1. MgS2 in No. 205: LAK directionally averaged hole effective mass (harmonic mean) 1.050 mₑ
2. beta-cristobalite-type germanium dioxide in No. 122: PBEsol (remark: doubtful) directionally averaged hole effective mass (harmonic mean) 2.820 mₑ